{"compound": "thorium osmium germanide ThOs2Ge2", "space_group": "I4/mmm", "method": "r²SCAN", "interband part of Im ε(ω) at a photon energy of 0.5 eV": 24, "interband part of Im ε(ω) at a photon energy of 0.75 eV": 23, "interband part of Im ε(ω) at a photon energy of 1 eV": 16, "interband part of Im ε(ω) at a photon energy of 1.25 eV": 15, "interband part of Im ε(ω) at a photon energy of 1.5 eV": 10, "interband part of Im ε(ω) at a photon energy of 2 eV": 10}